Fe2Se3O9 [#176]
functional: hybrid DFT (HSE06)
calculated minimum direct band gap: 3.69 eV

rock-salt CaO [#225]
functional: r2SCAN0
calculated minimum direct band gap: 6.85 eV
measured: smallest direct gap = 6.88 eV (NaCl structure, 2 K, at X)